K4ZnBiAs (space group R3m), +1% biaxial strain in the (10-10) plane by HSE06@PBE -> calculated energy gap 0.92 eV
cinnabar HgTe, -1% (0001) biaxial strain by GGA-PBE -> electron band mass 0.53 mₑ [experiment: unstrained HgTe (F-43m): electron mass 0.029 m_e]